According to r²SCAN, Al0.75Sc0.25N (wurtzite), Ga content 16.7% of cation sites (no applied stress, one quasirandom Al28Sc12Ga8N48 supercell, lowest-energy route found for polarity inversion of 48 f.u., path unconstrained) (remark: not checked against measurements) has a ferroelectric switching barrier of 76.3 meV per formula unit. At the optB88-vdW//r2SCAN+rVV10 level, the reaction HfCl4 → HfCl3* + Cl* at a full inhibitor layer of aniline (bound by aniline → C6H6N* + ½ H2; 1.9 per nm²), less one molecule per cell, on clean Ru(0001) (simulation cell cross-section 1.57 nm²) (remark: not checked against measurements) shows an ETS relative to the separated reactants of -2.36 eV, an ETS − EIS, with the adsorbed state as initial state (IS) of 0.54 eV, an ETS(inhibited) − ETS(uninhibited), each at its best site of -0.12 eV and a reaction energy from the separated reactants to the adsorbed products of -2.46 eV. At the HSE06 on r2SCAN+rVV10 geometries level, a free-standing (110) film of 8 cation layers cut from polar orthorhombic (Pca21) ZrO2 (polar axis c, at +3% biaxial strain, bare) (remark: not checked against measurements) shows a surface formation energy (mean of both faces, relative to the equally strained crystal) of 1.39 J/m², an energy above the unstrained bulk P21/c phase of 566.5 meV per cation, an energy of the equally strained parent crystal relative to the unstrained bulk monoclinic (P21/c) phase of 138.0 meV per cation and a magnitude of the vacuum-level step across the film of 0.01 eV. At the r2SCAN-D4//ωB97X-D3(BJ) level, the gas-phase dissociative electron attachment e⁻ + Hf(NMe2)2(OH)2 → Hf(NMe2)2(OH)⁻ + OH (remark: not checked against measurements) shows a thermochemical threshold at 0 K of 5.36 eV. According to scalar-relativistic ωB97M-V, the indium–tin neutral-atom pair in isolation (lowest electronic state found, relative to the separated-atom limit) (remark: not checked against measurements) has a pair interaction energy at an interatomic distance of 0.35 Å of 9170.7 eV, a pair interaction energy at an interatomic distance of 0.4 Å of 6367.6 eV, a pair interaction energy at an interatomic distance of 0.45 Å of 4627.2 eV, a pair interaction energy at an interatomic distance of 0.5 Å of 3449.0 eV, a pair interaction energy at an interatomic distance of 0.6 Å of 1962.9 eV and a pair interaction energy at an interatomic distance of 0.7 Å of 1136.0 eV. According to r2SCAN+rVV10, the reaction H* + H* → H2(g) (recombinative desorption) at an atom of a step's edge and a top atom bonded to it (Si-H and C-H) on hydrogen-terminated 4H-SiC (000-1) with bilayer-height steps (periodic surface cell, 2.62 nm²) (remark: not checked against measurements) has an energy change of reaction, final state = separated products of 2.94 eV, a reaction energy to the adsorbed products, before desorption of 2.86 eV and an energy needed to release the adsorbed product into the gas phase of 0.08 eV. According to r²SCAN, an O atom (bonded to 1 Ga and 3 Zn; 1.96 Å from the defect) at an O vacancy (charge +2; the missing O was bonded to 1 Ga and 3 Zn; nearest metals Ga at 2.1 Å, Zn at 2.2 Å, Zn at 2.2 Å, Zn at 2.2 Å and Ga at 3.0 Å) in a-GaZnO (Ga:Zn = 1:1) (remark: not checked against measurements; a learned potential made the glass; includes a lasting rearrangement of the glass; without the cell's charged background, about 0.2 eV higher per unit of positive charge; with the core hole its sign may differ) has an initial-state ΔBE(O 1s) vs. the O mean in the defect-free film of 0.06 eV and an initial-state ΔBE(O 1s) vs. the same atom without the defect of 0.34 eV. At the r2SCAN+rVV10 level, one NO molecule in a-C:H network whose H atomic fraction is 36% (represented by C96H54) (saddle point at a single cell's diffusion bottleneck, whose center is 1.7 Å from the closest atom of the guest-free glass, closest contact d(N–H) = 1.81 Å) (remark: the glass is a bond-switching model; the search can miss sites where the gas takes an electron or reacts) shows a guest harm. vib. freq. (highest, glass fixed) of 1870 1/cm, a 2nd highest harmonic eigenfrequency of the guest with the glass immobilised of 320 1/cm, an ω_harm of the guest (3rd highest mode, fixed host) of 240 1/cm, a 4th highest harmonic frequency from the guest-only partial Hessian of 180 1/cm and a 5th highest harmonic frequency from the guest-only partial Hessian of 120 1/cm. At the HSE06//r2SCAN+rVV10 level, H-terminated Si(100)-(2×1), one H per dimer atom, after substituting I for 3.4 H per nm² (1.18 nm^2 surface supercell) (remark: r2SCAN+rVV10 missed its lab check on level shifts) shows a valence band maximum of the slab's upper half relative to vacuum of -6.01 eV and a LUMO level of the upper half of the slab relative to vacuum of -4.18 eV. At the harmonic transition-state theory on rev-vdW-DF2 level, the splitting of surface-bound SiI3OCH(CH2N(CH3)2)(CH3) into surface-bound SiI2OCH(CH2N(CH3)2)(CH3) and one iodine adatom on the NiSi(111) face terminated by both nickel and silicon (remark: this method missed its lab check on barriers; it probably has a faster way to split) shows a decadic logarithm of the forward rate coefficient in s⁻¹ at 200 °C of 10.4, a decadic logarithm of the forward rate coefficient in s⁻¹ at 300 °C of 10.9, a decadic logarithm of the forward rate coefficient in s⁻¹ at 400 °C of 11.2, a log10 kb (s⁻¹ per site, unit coverages) at 300 °C of -2.7 and a log10 γ at 300 °C, γ = reaction probability per gas-surface collision of 0.0. According to LAK + Landauer transport, the Σ49 (9-14)[11-2] symmetric tilt grain boundary in bcc Nb (remark: the same calculation in r2SCAN missed its lab check; a lower structure may exist) has an AR of 0.825 fΩ m², a mean electron reflection probability of 60.8 % and a ballistic Landauer conductance per unit area of 0.7370 ×10¹⁵ S/m². At the r²SCAN level, an O atom (neighbours Ga at 1.79 Å (which has 3 O), Zn at 1.93 Å (5 O), Zn at 2.06 Å (6 O); 2.81 Å from the defect) at an O vacancy (charge +1; the missing O was bonded to 1 In, 1 Ga and 2 Zn; nearest metals Ga at 1.9 Å, Zn at 2.2 Å, Zn at 2.3 Å, In at 2.4 Å and Zn at 3.3 Å) in InGaZnO4 in the amorphous phase (remark: a learned potential made the glass; it may ionize in a larger cell; this form is never the stable one in HSE06) shows a local s spin magnetization inside the PAW sphere of 0.004 electrons and a p-orbital spin population in the atom's PAW sphere of 0.043 electrons. According to rev-vdW-DF2//r2SCAN+rVV10, the reaction Ru(CO)3(tmm·H)* + H2 → RuH(CO)3(tmm·H)* + H* (with that H on an atom that held the fragment, and then RuC7H8O3 leaves to the gas) on a-TiO2 (4.1 OH/nm²) after the reaction O-H* + Ru(tmm)(CO)3 → O-Ru(CO)3(tmm·H)* (simulation cell cross-section 1.46 nm²) (remark: not checked against measurements; one patch of a glass that a learned potential made) has a reaction energy from the separated reactants to the adsorbed products of -0.26 eV, a ΔE, separated reactants → separated products of 0.46 eV and an energy cost of desorbing the volatile by-product of 0.72 eV. According to ωB97M-V//ωB97X-D3(BJ), the gas-phase dissociation Ni(CO)3(NMe3)⁺ → Ni(CO)3 + NMe3⁺ (remark: not checked against measurements; the double hybrid and the other functionals disagree) has a ΔE_diss(0 K) of 1.86 eV. At the PBEsol + non-self-consistent spin-orbit coupling on rescaled r2SCAN geometries level, MoSi2 (I4/mmm) (remark: not checked against measurements) shows a bulk ballistic conductance per unit area along [001] at 300 K of 0.140 ×10¹⁵ S/m². According to r²SCAN, Hf on Ni's site in NiAl (Pm-3m) has a defect relaxation volume (216-site supercell) of 16.7 Å^3, a separation between the defect atom and its nearest Al neighbour of 2.68 Å and a Bader charge of the Hf defect atom of 0.86 e. At the HSE06 on r2SCAN geometries level, GaAs (F-43m) with C on 6.25% of the As sites (1.4×10²¹ cm⁻³) (periodic array of neutral dopants, at the undoped r2SCAN lattice, no spin-orbit coupling) (remark: not checked against measurements) shows a cell volume times rms matrix element of the dopant potential between valence states separated by 0.78 Å⁻¹ and lying 0.29 eV from the band edge of 54 eV Å³. At the ωB97M-V/SMD//B3LYP-D4 level, the aqueous cleavage of the Si-O bond of Si(OH)3-OB(OH)3⁻ (a cluster model of borosilicate glass) by acid hydrolysis with H3O⁺ (3 further explicit waters, etchant at 1 mol/L, associative path) (remark: this method missed its lab check) shows a Gibbs free energy barrier at 25 °C (largest rise from the reactants or any preceding minimum) of 64.6 kJ mol⁻¹, a log10 of the reaction rate per bond in 1/s from the Eyring equation at 25 °C with 1 M etchant of 1.5 and a per-bond log_10(k_TST/L mol⁻¹ s⁻¹) at 25 °C in the dilute limit of 4.9. According to HSE06 ΔSCF on r2SCAN geometries, the C_O–C_O pair in alpha-Al2O3 (charge -2, atom: C with 4 Al at 1.89 to 2.05 Å and 1 C at 1.90 Å, part of the defect) (remark: such values missed their lab check) has a C 1s core-level binding energy shift relative to substitutional C on the Al site in charge state +1 of -12.13 eV. At the r²SCAN level, an O atom (bonded to 1 Ga and 3 Zn; 3.42 Å from the defect) at interstitial H (charge -1; as a hydroxyl; nearest metals In at 2.6 Å, In at 2.7 Å, In at 2.7 Å, Zn at 2.8 Å and Ga at 2.9 Å) in amorphous In-Ga-Zn-O (In:Ga:Zn = 5:1:6) (remark: such values missed their lab check; a learned potential made the glass; metals trap two of the electrons, and in HSE06 such forms are almost never as stable as charge +1; includes a lasting rearrangement of the glass) shows a NQCC C_Q for ¹⁷O of 4.74 MHz and a η (EFG) of 0.84. According to rev-vdW-DF2, CH3NCH adsorbed on Si-terminated Mo3Si(110) has a q_Bader(ads) of -1.36 e, a ΔΦ_ads at an area of 1.35 nm² per adsorbate of -0.40 eV and an upper end of the adsorbate's harmonic vibrational spectrum of 3012 1/cm. According to PBEsol on HSE06 geometries, N_O in bixbyite In2O3 (q = +3, S = 1, approximate C1 symmetry) has a total spin population on the In atoms of 0.07 electrons, a total spin population on the N atoms of 1.12 electrons and a total spin population on the O atoms of 0.81 electrons. At the r²SCAN level, Cr diffusing interstitially in alpha-quartz SiO2 (P3221) (path: the lowest for long-range travel along one line, charge 0) (remark: a rival form or path lies close; the supercell may bias an open shell's anisotropy; not checked against measurements) shows a slope of migration energy vs. tensile biaxial strain in the (001) plane of -21 meV/%, a lowest (signed) strain coefficient of the migration energy among orientations, under uniaxial tension along [100] of -14 meV/% and a highest change in migration barrier per unit tensile strain over all orientations, uniaxial stress along [100] of -1 meV/%. According to RPBE//rev-vdW-DF2, the reaction Ni(Me-amd)* → Ni(CH3NC(CH3)NCH2)* + H* on Ni(111) (Me-amd: N,N'-dimethylacetamidinate) has a barrier height from the adsorbed reactant to the transition state of 0.49 eV. At the harmonic transition-state theory on optB88-vdW//rev-vdW-DF2 level, the elementary step Al(CH3)I2* + * → AlI2* + CH3* on Mo(321) (remark: the same calculation in rev-vdW-DF2 missed its lab check on barriers; a bond is so stretched that an adsorbate may be little more than its pieces; only an estimate, as no saddle converged; a reactant or product has no intact minimum) shows a log10 kb (s⁻¹ per site, unit coverages) at 300 °C of 5.3. According to r²SCAN, an In atom (bonded to 6 O; 2.71 Å from the defect) at interstitial H (charge +1; as a hydroxyl; nearest metals Zn at 2.4 Å, Zn at 2.5 Å, Ga at 2.6 Å, In at 2.7 Å and In at 2.8 Å) in amorphous In-Ga-Zn-O (In:Ga:Zn = 4:2:3) (remark: not checked against measurements; a learned potential made the glass; without the cell's charged background, about 0.2 eV higher per unit of positive charge; with the core hole its sign may differ) has an initial-state ΔBE(In 1s) vs. the In mean in the defect-free film of -0.10 eV and an initial-state ΔBE(In 1s) vs. the same atom without the defect of 0.12 eV. At the HSE level, Cu on Ta's site in B-Ta2O5 (C2/c) (remark: less sure for a partly filled d or f shell; the host's gap is unsure; this method missed its lab check) shows a (-2/-3) level relative to the valence band maximum of 1.82 eV and a (-2/-3) level's depth below the conduction band minimum of 2.94 eV. At the r²SCAN level, silicon at the [1-10] tilt Σ11 (113) symmetric coincidence-site-lattice grain boundary in FCC Rh (1 solute atom per 0.84 nm²) (remark: only its sign was checked against measurements) shows a solute-induced change in the work of separation per solute atom in the Rice-Wang model, lowest-energy site on either fracture surface (negative = embrittling) of -0.55 eV and a change in work of separation per area, solute in the most favourable surface site on either side of the fracture of -0.11 J/m². According to r2SCAN+rVV10//rev-vdW-DF2, the dissociation of MoO2(HCl)N* into MoO2N* and HCl* on Mo/N-terminated β-Mo2N(001) (remark: the same calculation in rev-vdW-DF2 missed its lab check; only an estimate, as no saddle converged; further bonds break past the saddle) has a barrier height from the adsorbed reactant to the transition state of 0.05 eV. At the rev-vdW-DF2 level, Rh(CH3CH(CH2)CH3)F adsorbed on Al/Rh-terminated RhAl(110) shows a nearest surface Al distance from adsorbate Rh of 2.35 Å, a shortest adsorbate-surface Rh-Rh bond length of 2.88 Å, a nearest surface Al distance from adsorbate F of 1.80 Å, a Rh–C bond distance in the adsorbate of 2.03 Å, a maximum C–C bond distance in the adsorbate of 1.53 Å and a C–H bond distance in the adsorbate of 1.14 Å. At the r2SCAN on HSE06 geometries level, Cr_Ga in beta-Ga2O3 (charge +1, spin 1, on the Ga site with 6 O at a mean 2.00 Å, about Cs symmetry, nucleus: Cr with 6 O at 1.85 to 2.02 Å, part of the defect and with the most spin) shows a site spin magnetisation (Voronoi-cell integration) of 2.017 electrons. At the B2GP-PLYP-D3(BJ)//ωB97X-D3(BJ) level, electron-attachment-induced dissociation of gaseous SCl into S⁻ and a neutral chlorine atom (remark: not checked against measurements) shows a thermochemical threshold at 0 K of 0.79 eV.